Calculated properties

r²SCAN run on hexagonal Ba10Ge7O3 (P-6m2, #187) finished: intermediate-to-maximum principal plasma frequency ratio = 0.28, solar absorptance of a flat surface = 66 %, light transmittance τ_v of a layer of thickness 10 nm under daylight illumination = 46 %, −Re(ε)/Im(ε) at a wavelength of 633 nm = 0.00, reflectivity R(λ = 633 nm) = 29 %, reflectance difference between polarizations at 633 nm = 10 points
r²SCAN run on trigonal Ho8Bi3O8Te (P-3m1, #164) finished: intermediate-to-maximum principal plasma frequency ratio = 1, solar absorptance of a flat surface = 63 %, light transmittance τ_v of a layer of thickness 10 nm under daylight illumination = 79 %, −Re(ε)/Im(ε) at a wavelength of 633 nm = 0.00, reflectivity R(λ = 633 nm) = 39 %, reflectance difference between polarizations at 633 nm = 18 points
r²SCAN run on tetragonal TiMoRe2 (I4/mmm, #139) finished: intermediate-to-maximum principal plasma frequency ratio = 1, solar absorptance of a flat surface = 36 %, light transmittance τ_v of a layer of thickness 10 nm under daylight illumination = 15 %, −Re(ε)/Im(ε) at a wavelength of 633 nm = 0.00, reflectivity R(λ = 633 nm) = 60 %, reflectance difference between polarizations at 633 nm = 0 points
r2SCAN+rVV10 run on cubic Sr4Bi3Te (Im-3m, #229) finished: intermediate-to-maximum principal plasma frequency ratio = 1, solar absorptance of a flat surface = 50 %, light transmittance τ_v of a layer of thickness 10 nm under daylight illumination = 65 %, −Re(ε)/Im(ε) at a wavelength of 633 nm = 0.00, reflectivity R(λ = 633 nm) = 23 %, reflectance difference between polarizations at 633 nm = 0 points
r²SCAN run on hexagonal TiRuGe (P-62m, #189) finished: intermediate-to-maximum principal plasma frequency ratio = 0.38, solar absorptance of a flat surface = 42 %, light transmittance τ_v of a layer of thickness 10 nm under daylight illumination = 13 %, −Re(ε)/Im(ε) at a wavelength of 633 nm = 0.00, reflectivity R(λ = 633 nm) = 55 %, reflectance difference between polarizations at 633 nm = 9 points
r²SCAN run on CaY3Sc4Te8 (R-3m) finished: intermediate-to-maximum principal plasma frequency ratio = 1, solar absorptance of a flat surface = 51 %, light transmittance τ_v of a layer of thickness 10 nm under daylight illumination = 84 %, −Re(ε)/Im(ε) at a wavelength of 633 nm = 0.24, reflectivity R(λ = 633 nm) = 28 %, reflectance difference between polarizations at 633 nm = 12 points
r²SCAN run on cubic Sc4Si3 (I-43d, #220) (remark: only rough, in a semimetal) finished: intermediate-to-maximum principal plasma frequency ratio = 1
r²SCAN run on Sr2Te5Cl2 (P21/c) finished: intermediate-to-maximum principal plasma frequency ratio = 1, solar absorptance of a flat surface = 37 %, light transmittance τ_v of a layer of thickness 10 nm under daylight illumination = 68 %, −Re(ε)/Im(ε) at a wavelength of 633 nm = 3.08, reflectivity R(λ = 633 nm) = 65 %, reflectance difference between polarizations at 633 nm = 73 points
r²SCAN run on HoAl3 (R-3m) finished: intermediate-to-maximum principal plasma frequency ratio = 0.93, solar absorptance of a flat surface = 38 %, light transmittance τ_v of a layer of thickness 10 nm under daylight illumination = 15 %, −Re(ε)/Im(ε) at a wavelength of 532 nm = 0.12, reflectivity R(λ = 532 nm) = 60 %, reflectance difference between polarizations at 532 nm = 4 points
r²SCAN run on cubic Sc20Zr7N26 (Fm-3m, #225) finished: intermediate-to-maximum principal plasma frequency ratio = 1, solar absorptance of a flat surface = 54 %, light transmittance τ_v of a layer of thickness 200 nm under daylight illumination = 7 %, −Re(ε)/Im(ε) at a wavelength of 555 nm = 0.00, reflectivity R(λ = 555 nm) = 8 %, reflectance difference between polarizations at 555 nm = 0 points
r2SCAN+rVV10 run on NdScTe6 (Pm) finished: intermediate-to-maximum principal plasma frequency ratio = 0.44, solar absorptance of a flat surface = 60 %, light transmittance τ_v of a layer of thickness 10 nm under daylight illumination = 44 %, −Re(ε)/Im(ε) at a wavelength of 1064 nm = 0.00, reflectivity R(λ = 1064 nm) = 46 %, reflectance difference between polarizations at 1064 nm = 31 points
r2SCAN+rVV10 run on Ca2YSi5 (Amm2) finished: intermediate-to-maximum principal plasma frequency ratio = 0.74, solar absorptance of a flat surface = 49 %, light transmittance τ_v of a layer of thickness 10 nm under daylight illumination = 21 %, −Re(ε)/Im(ε) at a wavelength of 633 nm = 0.00, reflectivity R(λ = 633 nm) = 52 %, reflectance difference between polarizations at 633 nm = 6 points
r²SCAN run on trigonal ScCu3Al2 (P-3m1, #164) finished: intermediate-to-maximum principal plasma frequency ratio = 0.89, solar absorptance of a flat surface = 35 %, light transmittance τ_v of a layer of thickness 10 nm under daylight illumination = 29 %, −Re(ε)/Im(ε) at a wavelength of 633 nm = 0.40, reflectivity R(λ = 633 nm) = 56 %, reflectance difference between polarizations at 633 nm = 12 points
r²SCAN run on rhombohedral RhTe2 (rhodium ditelluride) (R-3m, #166) finished: intermediate-to-maximum principal plasma frequency ratio = 1, solar absorptance of a flat surface = 48 %, −Re(ε)/Im(ε) at a wavelength of 1064 nm = 0.34, reflectivity R(λ = 1064 nm) = 61 %, reflectance difference between polarizations at 1064 nm = 13 points
r²SCAN run on hexagonal AgAl (P-6m2, #187) finished: intermediate-to-maximum principal plasma frequency ratio = 0.97, solar absorptance of a flat surface = 28 %, −Re(ε)/Im(ε) at a wavelength of 1064 nm = 0.22, reflectivity R(λ = 1064 nm) = 69 %, reflectance difference between polarizations at 1064 nm = 12 points
r2SCAN+D4 run on Y4ZrN3Cl4 (R-3m) finished: intermediate-to-maximum principal plasma frequency ratio = 1, solar absorptance of a flat surface = 55 %